First-principles data

β-ZrF₄(100) with one ZrF₄ adunit, reaction Zr(NMe2)2* + F* + Ga(NMe2)3(g) → Zr(NMe2)3* + GaF(NMe2)2(g) at the added Zr atom (originally bonded to 6 F), periodic surface cell, 1.54 nm² in area by RPBE//r²SCAN+rVV10 (remark: not checked against measurements; a state may be metastable) => ligand-uptake reaction energy 0.19 eV